Calculated properties

We ran r2SCAN on the strontium ruthenium iridium germanide SrRuIrGe2 (space group I-4m2, no. 119) and found that its avg. Im ε_inter for λ from 800 to 2500 nm is 14. We ran r2SCAN on NbV2Si6 (space group C222) and found that its avg. Im ε_inter for λ from 800 to 2500 nm is 16. When the La-Pd-Al compound LaPdAl3 (space group Pnma, no. 62) is calculated with r2SCAN, the avg. Im ε_inter for λ from 800 to 2500 nm is 33. We ran r2SCAN on Ti3Ru2Pd (space group P4/mmm) and found that its avg. Im ε_inter for λ from 800 to 2500 nm is 32.